* MgZnSe2 (P-4m2), Bi on Se's site, an ordered alloy: r²SCAN+rVV10 r_min(Bi–Zn), charge state q = +3 2.75 Å, Bi off-site displacement, q = +3 1.14 Å